alpha-gallium oxide (#167), sodium atom occupying a gallium lattice site (NaGa) by r2SCAN → closest sodium–oxygen distance, charge state +2 2.04 Å, Δr(Na) from the lattice site, q = +2 0.23 Å, closest sodium–oxygen distance, charge state -1 2.09 Å, Δr(Na) from the lattice site, q = -1 0.10 Å, closest sodium–oxygen distance, charge state -2 2.09 Å, Δr(Na) from the lattice site, q = -2 0.07 Å
ordered Hf₀.₅Zr₀.₅O₂ (#4), sodium atom occupying a zirconium lattice site (NaZr), an ordered alloy by r2SCAN → closest sodium–oxygen distance, charge state 0 2.07 Å, Δr(Na) from the lattice site, q = 0 0.28 Å, closest sodium–oxygen distance, charge state -2 2.18 Å, Δr(Na) from the lattice site, q = -2 0.07 Å
ferroelectric lithium niobate (#161), sodium atom occupying a lithium lattice site (NaLi) by r2SCAN (remark: this charge state isn't settled) → closest sodium–oxygen distance, charge state +4 2.12 Å, Δr(Na) from the lattice site, q = +4 0.23 Å, closest sodium–oxygen distance, charge state +3 2.09 Å, Δr(Na) from the lattice site, q = +3 0.60 Å
anatase titanium dioxide (#141), sodium atom occupying a titanium lattice site (NaTi) by DD-RSH-CAM (remark: this charge state isn't settled) → closest sodium–oxygen distance, charge state +3 1.99 Å, Δr(Na) from the lattice site, q = +3 0.49 Å, closest sodium–oxygen distance, charge state 0 2.03 Å, Δr(Na) from the lattice site, q = 0 0.20 Å, closest sodium–oxygen distance, charge state -2 2.13 Å, Δr(Na) from the lattice site, q = -2 0.06 Å
sinoite (disilicon dinitride oxide), sodium atom occupying a silicon lattice site (NaSi) by DD-RSH-CAM (remark: this charge state isn't settled) → closest sodium–oxygen distance, charge state +3 2.15 Å, Δr(Na) from the lattice site, q = +3 2.50 Å, closest sodium–oxygen distance, charge state +1 2.09 Å, Δr(Na) from the lattice site, q = +1 3.00 Å, closest sodium–oxygen distance, charge state 0 2.11 Å, Δr(Na) from the lattice site, q = 0 2.46 Å